an O vacancy near the interface of SiO2 on Si(001) (model 2), 1.4 Å into the amorphous SiO2 from interface 1, total charge 0, reaction: Si-Si + H2O → Si-OH + H-Si by HSE06 (remark: one path at one site in one model; the reactants have a lower arrangement; not checked against measurements) → energy of the initial state relative to the neutral site alone and H2O in the gas 0.08 eV